AlCu2Ag2 in Immm, biaxial ε_∥ = +1.2%, (100) plane; EAM (force field); average volume per atom 15.4 A^3/atom